First-principles data

Crystal	Symmetry	Method	Cell volume per atom [Å³ per atom]
TlAgTiMg	F-43m, no. 216	PBE	19.7
InCu	R-3m, no. 166	PBE	18.6